formula; symmetry; case; functional; remark; result
free-standing (101) slab of tetragonal (P42/nmc) Hf0.5Zr0.5O2 with 6 cation layers; -; indexed on a 3.6 × 3.6 × 5.2 Å cell, Hf and Zr in alternate planes, bare, doped with 2 Sm for Hf and 1 O vacancy per 45 Å² cell, dopants in the outermost cation layer; PBEsol on r2SCAN+rVV10 geometries; "not checked against measurements; the doped film is only metastable"; "solution energy (taking up bixbyite Sm2O3 and giving off monoclinic HfO2) -0.978 eV per Sm; change on doping in the vacuum-level step (face near the dopants minus far face) -0.22 eV"
diffusion of the pair of substitutional Si and a vacancy on Al sites along the (211) twin boundary in θ-CuAl2; -; -; RPBE; not checked against measurements; segregation energy from the same defect in bulk CuAl2 (negative if bound) -0.58 eV
Ru(0001) with no preadsorbed species; -; band of the C-C stretch of CH3 bonded to C (one mode per cell) at the reacting site before the step Et* + H* → C2H6 (earlier: C2H6 dissociates at a bond to H), 1.0 nm² cell; DFT-PBEsol; -; mean length of the stretching bonds 1.533 Å
amorphous phase of In-Ga-Zn-O with 2:3:1 cation stoichiometry; -; "O atom (bonded to 1 In and 2 Ga; 3.46 Å from the defect) at interstitial H (charge -1; as a hydroxyl; nearest metals Ga at 2.5 Å, In at 2.6 Å, In at 2.7 Å, In at 3.0 Å and In at 3.2 Å)"; HSE06 on r2SCAN geometries; "such values missed their lab check; a learned potential made the glass; it may ionize in a larger cell; metals trap two of the electrons, and in HSE06 such forms are almost never as stable as charge +1"; quadrupole coupling C_Q of ¹⁷O 4.56 MHz
amorphous In-Ga oxide (In:Ga = 1:1); -; In atom (bonded to 5 O at 2.01 to 2.51 Å), defect-free, quenched sample 6; HSE06 on r2SCAN geometries; "such values missed their lab check, which had only other elements; a learned potential made the glass"; quadrupole coupling C_Q of ¹¹⁵In -265 MHz
gaseous Ir(OH)3; -; name: trihydroxoiridium; binary-encounter-Bethe (BEB) theory on G0W0 levels//ωB97X-D3(BJ); not checked against measurements; "total electron-impact ionization cross section at 70 eV 12.9 Å²; total electron-impact ionization cross section at 100 eV 12.9 Å²; total electron-impact ionization cross section at 200 eV 10.7 Å²; total electron-impact ionization cross section at 500 eV 6.60 Å²; total electron-impact ionization cross section at 1000 eV 4.07 Å²"
Cl/Si(100) at a coverage of 10.2 atoms/nm² (starting from the clean p(2×2) buckled-dimer surface); -; one impact of a neutral 15 eV Ar atom, incident along the normal, aimed at a point 0.1 Å from the highest Si atom, on a line that passes 1.85 Å from Cl 1.0 Å above the top and 0.10 Å from Si at the top, slab at 0 K; DFT-r2SCAN; "not checked against measurements; one trajectory, not a mean"; lasting energy change (of the relaxed slab and whatever left it, at rest, over the untouched slab and the free projectile) 2.49 eV
pre-reaction complex of the gas-phase protolysis MoO(NH2)2Cl2 + NH3 → MoO(NH2)3Cl + HCl; -; singlet; PW6B95-D3(BJ)//ωB97X-D3(BJ); not checked against measurements; enthalpy at 298 K relative to the separated reactants -60.4 kJ/mol
hydroxylated monoclinic HfO2(-111), with 2.3 terminal OH and 2.3 bridging OH per nm²; -; reaction O-H* + ZrCl4 → O-ZrCl3* + HCl (first ligand exchange), 1.31 nm² cell; ωB97M-V//r2SCAN+rVV10; "not checked against measurements; other bonds change too"; adsorption energy before reaction (negative if bound) -3.22 eV
monoclinic zirconium(IV) oxide; -; Al–Y complex (Al_Zr–Y_Zr), charge -1, spin 1/2, about C1 symmetry, nucleus: Zr with 7 O at 2.03 to 2.33 Å, 3.72 Å from the atom with the most spin; DFT-HSE06; "this charge is never the stable one; the isotropic part is numerically unsure by about 3 MHz; the isotropic part lacks core polarization"; "principal ⁹¹Zr hyperfine value (smallest in size) -1.07 MHz; principal ⁹¹Zr hyperfine value (middle in size) 2.35 MHz; principal ⁹¹Zr hyperfine value (largest in size) 2.73 MHz"
bare Rh(111); -; W atom (bonded to 5 Cl, and to 3 Rh of the surface) of intact adsorbed WCl5, coverage 1.01 per nm²; RPBE ΔSCF on r2SCAN+rVV10 geometries; "not checked against measurements; includes a rearrangement of the slab; may be in another magnetic state; at best metastable, as a reacted form is lower; less sure for a transition metal in a compound"; core-level W 4f7/2 binding-energy shift (relative to W bonded to 6 F in gaseous WF6, after adding the adsorbate-free surface's work function) -7.99 eV
amorphous GaZnO_x (Ga/Zn = 5/1); -; "Ga atom (neighbours O at 1.81, 1.82 and 1.87 Å; nearest metal Ga at 2.80 Å; 1.83 Å from the defect) with the most spin in its sphere at an O vacancy with one H 2.5 Å away (charge 0; as H on metal; the missing O was bonded to 2 Ga and 1 Zn; the metals nearest to the vacant site are Ga at 1.7 Å, Ga at 1.8 Å, Zn at 2.4 Å, Ga at 2.9 Å and Ga at 3.1 Å)"; DFT-r2SCAN; "not checked against measurements; a learned potential made the glass; this method's Ga and In couplings were 30 to 70% too small in two measured radicals; the isotropic part lacks core polarization; this form is never the stable one in HSE06"; "isotropic ⁶⁹Ga hyperfine coupling 1127 MHz; principal ⁶⁹Ga hyperfine value (smallest in size) 1056 MHz; principal ⁶⁹Ga hyperfine value (middle in size) 1057 MHz; principal ⁶⁹Ga hyperfine value (largest in size) 1267 MHz"
ligand redistribution RuOF4(g) + SiH2Cl2(g) → RuH(O)F3(g) + SiHCl2F(g); -; -; r2SCAN-D4//ωB97X-D3(BJ); "not checked against measurements; a species has a lower, rearranged form"; reaction enthalpy at 298 K -157.9 kJ/mol
one Ag atom filling a single Ni vacancy 4.3 Å beneath the Al-terminated (100) facet of NiAl; -; -; rev-vdW-DF2; run without spin, though it may be magnetic; "height of Ag above the clean surface's top atoms -4.23 Å; displacement of Ag from the lattice site 0.08 Å; distance from Ag to the nearest Al 2.60 Å; distance from Ag to the nearest Ni 2.84 Å; Bader charge of Ag -1.50 e; largest displacement of a host atom 0.22 Å"
a shorted capacitor of polar (Pca21) Hf0.5Zr0.5O2 (001) between Ta-ended TaN(111) electrodes; -; 8 cation planes thick, ordered alloy, rock-salt TaN strained to fit the film, abrupt single-domain model, polarization counted from cubic fluorite, with 1/2 H added for each outermost cation at its top interface, at the top electrode; r2SCAN+rVV10; "this method missed its lab check; an electrode reconstructed; includes any change in the interface's bonding"; "change in the electron barrier on polarization switching (pointing away from the electrode minus toward it) -0.04 eV; effective screening length -0.003 Å"
InGaZnO4 quenched into the amorphous state at 3 K ps⁻¹; -; "In atom (bonded to 5 O; 2.55 Å from the defect) at interstitial H (charge -1; as a hydroxyl; nearest metals Ga at 2.4 Å, Zn at 2.4 Å, In at 2.5 Å, In at 2.8 Å and Ga at 3.3 Å)"; LAK on r2SCAN geometries; "such values missed their lab check, which had only other elements; a learned potential made the glass; it may ionize in a larger cell; metals trap two of the electrons, and in HSE06 such forms are almost never as stable as charge +1; includes a lasting rearrangement of the glass"; quadrupole coupling C_Q of ¹¹⁵In -193 MHz
near-interface oxygen vacancy in a-La2O3/a-SiO2; -; 4.4 Å into the amorphous SiO2 from interface 1, at a site bonded to 2 Si; HISS; "one site in one model; shallow levels aren't counted; includes a wider rearrangement of the stack"; "stable charge with the Fermi level at the VBM of amorphous La2O3 2 e; stable charge with the Fermi level at the CBM of amorphous La2O3 0.00 e"
undercoordinated As with two Ga neighbours and one As neighbour near the Al2O3/GaAs(001) interface with an As-terminated GaAs; -; 1.6 Å into the GaAs from interface 2, the lower As-terminated (001) face of GaAs against Al2O3, total charge 0, reaction: As-H + H2O → As-OH + H2; DFT-HSE06; "one path at one site in one model; an end point may not be fully relaxed; the path dips below its start; not checked against measurements"; reaction energy (final less initial state) 0.50 eV
ordered Hf0.5Zr0.5O2; #7; La–vacancy complex (La_Zr–V_O), polar orthorhombic phase, Hf and Zr in alternate (001) planes, charge -1, on the O site with 2 Zr at 2.04 to 2.16 Å and 1 Hf at 2.13 Å, atom: O with 2 Hf at 2.09 to 2.21 Å, 1 Zr at 2.17 Å and 1 La at 2.48 Å, 2.5 Å from the defect; PBEsol ΔSCF on r2SCAN geometries; such values missed their lab check; "core-level O 1s binding-energy shift (relative to the same site in the perfect crystal) -0.48 eV; core-level O 1s binding-energy shift (relative to the mean over O's sites in the perfect crystal) -0.26 eV"
amorphous InGaO_x (In/Ga = 1/2); -; "O atom (bonded to 3 In and 1 Ga; 3.26 Å from the defect) at an O vacancy holding two H (charge +2; as one H on metal and a hydroxyl; the missing O was bonded to 2 In and 1 Ga; nearest metals Ga at 1.9 Å, In at 2.3 Å, In at 2.4 Å, In at 3.4 Å and Ga at 3.5 Å)"; HSE06 on r2SCAN geometries; "such values missed their lab check; a learned potential made the glass; includes a lasting rearrangement of the glass"; quadrupole coupling C_Q of ¹⁷O 2.88 MHz
gaseous Ru(OH)2; -; name: dihydroxoruthenium; binary-encounter-Bethe (BEB) theory on G0W0 levels//ωB97X-D3(BJ); not checked against measurements; "total electron-impact ionization cross section at 70 eV 10.3 Å²; total electron-impact ionization cross section at 100 eV 10.3 Å²; total electron-impact ionization cross section at 200 eV 8.64 Å²; total electron-impact ionization cross section at 500 eV 5.32 Å²; total electron-impact ionization cross section at 1000 eV 3.29 Å²"
interstitial Ir in a-SiOₓ with stoichiometry parameter x = 1.5; -; mean over cells' lowest sites; DFT-r2SCAN; "not checked against measurements; the glass is a bond-switching model"; "transition level above valence band (+1/0) 0.95 eV; transition level above valence band (0/-1) 1.66 eV"
zinc-blende SiGe; F-43m; Fe on Si's site, an ordered alloy, charge -2, spin 2, about Td symmetry, nucleus: Si with 4 Ge at 2.39 to 2.41 Å, 7.87 Å from the atom with the most spin, mean of 12 alike; r2SCAN on HSE06 geometries; the isotropic part lacks core polarization; "isotropic ²⁹Si hyperfine coupling a -1.47 MHz; axial ²⁹Si hyperfine coupling b (A∥ = a + 2b) -0.31 MHz"
initially bare Au(111), after adsorbing 20.6 O per nm²; -; removal of one surface atom as Au(g), 0.87 nm² cell; r2SCAN+rVV10; "not checked against measurements; a rebuilt layer, which a real surface needn't reach; an upper bound"; removal energy (at the easiest site found, with any ligands taken from the surface) 4.97 eV
wurtzite GaN; P63mc; W on Ga's site, charge +2, spin 1/2, about Cs symmetry, nucleus: Ga with 4 N at 1.92 to 2.01 Å, 3.23 Å from the atom with the most spin; r2SCAN on HSE06 geometries; -; "quadrupole coupling eQVzz/h of ⁶⁹Ga 24.2 MHz; net spin on the atom (in its Voronoi cell) 0.017 electrons"
clean TiC(100) with adsorbed O3; -; coverage 0.82 per nm², intact; vdW-DF2; "the same calculation in r2SCAN+rVV10 missed its lab check; at best metastable, as a reacted form is lower in r2SCAN+rVV10"; adsorption energy (negative if bound) -2.56 eV
SiO2 (amorphous, OH coverage 4.1 nm⁻²); -; "reaction O-H* + O-B(OEt)2* → (O)2B(OEt)* + EtOH (later ligand exchange; following O-H* + B(OEt)3 → O-B(OEt)2* + EtOH; the grafted B is bonded to one O of the surface), 1.45 nm² cell"; HSE06-D3(BJ)//r2SCAN+rVV10 with a CCSD(T) cluster correction; "not checked against measurements; one patch of a glass that a learned potential made"; "reaction energy (to the separated products) 0.99 eV; reaction energy (to the adsorbed products, before desorption) 0.63 eV; desorption energy of the gaseous product 0.36 eV"
hydrogenated amorphous silicon, with 10% H (modelled as H12Si108); -; reaction Si-H + NH3 → Si-NH2 + H2 of one molecule with one Si-H bond, at one 1.5 Å bond picked as typical, with the attacked Si bonded to H at 1.50, Si at 2.33, Si at 2.35 and Si at 2.48 Å, and the leaving H to 1 Si, before the molecule comes; r2SCAN+rVV10; a learned potential made the glass; "Bader charge of the attacked Si 0.65 e; Bader charge of the leaving H -0.62 e"
zinc-blende InP; F-43m; interstitial Na, charge +1, no free-carrier scattering, 1e20 defects/cm³; HSE06 (partly with r2SCAN force constants) + T-matrix and Boltzmann transport; "the same calculation in r2SCAN missed its lab check on dopants that give free carriers; the defect's scattering is probably a little low"; lattice thermal conductivity at 300 K (with only the defect's force-constant change, as if it had no mass) 40.6 W/(m K)
clean (100)-oriented TiN surface; -; "C atom (in C2H6N; bonded to 3 H and N; one of 2 alike) of the adsorbed product of the step Zr(NMe2)4 → Zr(NMe2)3* + NMe2*, coverage 0.86 per nm²"; r2SCAN on r2SCAN+rVV10 geometries; "the program warned about the relaxation's electronic state; the product may have lower forms"; "Bader charge of C (ground state) 0.39 e; range of the initial-state C 1s shifts over the like atoms (highest less lowest) 0.08 eV"
NiSi; Pnma; Ir migration by the interstitial mechanism, axes b < a < c; DFT-r2SCAN; -; "Bader charge of Ir (in the lowest state) -2.06 e; magnetic moment of Ir (in the lowest state) 0 μB; relaxation volume (in the lowest state) 19.3 Å³; shortest Ir-Si distance (in the lowest state) 2.33 Å; shortest Ir-Ni distance (in the lowest state) 2.64 Å"
aqueous Si-N bond scission in Si(OH)3-NHSi(OH)3 (a cluster representing silicon nitride) by H3PO4 in the presence of H3O⁺; -; 3 further explicit waters, etchant at 1 mol/L, its parts already together, associative path; ωB97M-V/SMD//B3LYP-D4; this method missed its lab check; "Gibbs energy of the reactant complex relative to the separated reactants (25 °C) 15.5 kJ/mol; Gibbs energy of the first transition state relative to the separated reactants (Si-O forms, 25 °C) 52.0 kJ/mol; Gibbs energy of the intermediate relative to the separated reactants (adduct, 25 °C) 3.3 kJ/mol; Gibbs energy of the second transition state relative to the separated reactants (Si-N breaks, 25 °C) 18.5 kJ/mol; Gibbs energy of the product complex relative to the separated reactants (25 °C) -51.9 kJ/mol"